Task: estimate the GGA-PBEsol result for MnFeNi (#44) (ε_biax = -1.2% in the (001) plane) (remark: doubtful).
Answer: a-axis lattice constant 2.382 Å, unit-cell parameter b 3.420 Å, length of lattice vector c 7.339 Å, density 9.413 g cm⁻³, nearest-neighbor distance averaged over all atoms 2.382 Å and shortest bond length from Mn to its first coordination sphere 2.382 Å

Q: What does GFN1-xTB (tight binding) give for rhombohedral graphite (C) (R-3m) (started as C2/m)?
A: The bulk elastic modulus is 181 GPa.
In experiments on C (diamond, Fd-3m), the bulk modulus is 450 GPa.

Task: estimate the GGA-PBE result for MnGeN₂ (#156) (ε_biax = +2% in the (0001) plane) (remark: not the ground state; doubtful).
Answer: magnetization M 0.8 μB per atom

Task: estimate the rev-vdW-DF2 result for ordered WSe₁.₅S₀.₅ (#8) (ε_biax = +0.8% in the (001) plane).
Answer: calculated bandgap energy 0.9 eV

Q: What does GGA-PBEsol give for bcc Mo?
A: The single-crystal elastic constant C44 is 109.6 GPa, the Poisson's ratio ν_H in the Hill approximation is 0.301, the polycrystalline longitudinal elastic wave velocity v_l is 6.565 km s⁻¹, the aggregate shear-wave velocity V_S is 3.503 km s⁻¹ and the θ_D^el is 469.1 K.
Experiment gives Mo (Im-3m) a C44 of 110 GPa (bcc, single crystal, 298 K), a Poisson's ratio of 0.32 (isotropic), a longitudinal speed of sound of 6250 m/s, or 6.25 km/s (bcc), a transverse speed of sound of 3350 m/s (298 K) and a Debye temperature of 375 K (calorimetric, fit at T near theta/2).

Task: estimate the DFT-LDA result for ordered In₀.₅Al₀.₅As₀.₅P₀.₅ (#25) (remark: doubtful: it includes the strain energy of another functional's geometry).
Answer: E_form -0.3 eV per atom

Task: estimate the rSCAN result for Sc2InGaO6 (P-3m1).
Answer: hole conductivity effective mass (directional harmonic mean) 0.776 m_0

Q: What does GGA-PBEsol give for InGa5N2As4 (Pm)?
A: The E_form is -0.1 eV per atom.

Q: What does AM05 give for TaInS2 (P-6m2) (+1.5% uniaxial strain along [1-100], other dimensions held)?
A: The DOS near E_F (about ±0.2 eV) is 0.317 states/eV per atom and the ⟨v_F⟩ is 5.122 10⁵ m/s.

Q: What does GGA-PBE give for Co4Ni3Cu (Pmmm) (at 4 GPa)?
A: The volume is 11 Å³ per atom.

Task: estimate the MACE-MPA-0 (machine-learned potential) result for SrPbSn₂O₆ (#25).
Answer: softest optical mode frequency at q = 0 (negative if unstable) 51.19 cm-1

Q: What does GGA-PBEsol give for ordered AgIn₀.₅Al₀.₅Se₂ (#40)?
A: The volume is 26 Å³ per atom.

Task: estimate the revPBE result for SmS (Fm-3m).
Answer: calculated bandgap energy 0.0 eV
When it is measured, the band gap is 0.2 eV (4f-5d transition, approximate).

Q: What does r2SCAN meta-GGA give for SnWO5 (I4mm) (remark: doubtful)?
A: The hole conductivity effective mass (directional harmonic mean) is 1.503 m_0.

Q: What does rev-vdW-DF2 give for Ge₃BiGaTe₆ (#160) (ε_biax = -1.2% in the (0001) plane)?
A: The a-axis lattice constant is 4.145 Å, the length of lattice vector c is 63.33 Å, the density is 6.672 g cm⁻³, the nearest-neighbor distance averaged over all atoms is 2.883 Å, the shortest bond length from Ge to its first coordination sphere is 2.809 Å and the longest Ge bond length in the first coordination shell is 3.185 Å.

Q: What does GGA-PBEsol give for K₂SbNbO₆ (#25) (remark: doubtful)?
A: The hole conductivity effective mass (directional harmonic mean) is 1.184 m_0.